Simulation summary

crystal & symmetry & theory & remark & magnetic moment [μB/atom] \\
\hline
Mg4VO5 & I4/mmm & r2SCAN meta-GGA & - & 0.00 \\
CrNbGe & P$\bar{6}$2m & r2SCAN meta-GGA & - & 0.79 \\
CsFe3Ti3F22 & P1 & r2SCAN+U & the magnetic order is undecided & 0.17 \\
YCoTiI7 & P-1 & r2SCAN+U+rVV10 & the magnetic order is undecided & 0.00 \\
ThSi & Cmcm & r2SCAN meta-GGA & - & 0.00 \\
Sn$_2$SrO$_5$ & Cmcm & r2SCAN meta-GGA & - & 0.00 \\
MoCoSrN$_3$ & Cc & r2SCAN meta-GGA & - & 0.00 \\
HfNiY$_3$N$_5$ & P2$_1$/c & r2SCAN meta-GGA & - & 0.00 \\